pristine Rh(111), reaction Hf(NMe2)4 → Hf(NMe2)3* + NMe2* (Hf(NMe2)4 = tetrakis(dimethylamido)hafnium) at a full inhibitor layer of butanethiol (bound by BuSH → C4H9S* + ½ H2; 7.0 per nm²), surface cell area 0.99 nm², p = 10 Pa
functional: transition-state theory on r2SCAN+rVV10
remark: not checked against measurements; a structure isn't fully relaxed; a surface atom is drawn up, over an unknown barrier; from a constrained structure, not a true saddle; r2SCAN+rVV10's magnetism here may be an artefact; the top may be a constrained point on the way into the layer; with estimated vibrations
log10 A (s⁻¹), reaction from the adsorbed state, 250 °C: 8.5
log10 of the forward rate constant from the adsorbed state (s⁻¹) at 250 °C: -41.9

pristine Cu(111), reaction [C4H9S]* + Hf(MeCp)2Me2 → Me* + [C4H9S]Hf(MeCp)2Me (Hf(MeCp)2Me2 = dimethylbis(methylcyclopentadienyl)hafnium) at a full inhibitor layer of butanethiol (bound by BuSH → C4H9S* + ½ H2; 6.1 per nm²), less one molecule per cell,, surface cell area 1.48 nm², p = 10 Pa
functional: transition-state theory on r2SCAN+rVV10
remark: not checked against measurements; an inhibitor lifts off the surface, over an unknown barrier; from a constrained structure, not a true saddle; with estimated vibrations
log10 A (s⁻¹), reaction from the adsorbed state, 250 °C: 12.2
log10 of the forward rate constant from the adsorbed state (s⁻¹) at 250 °C: -27.3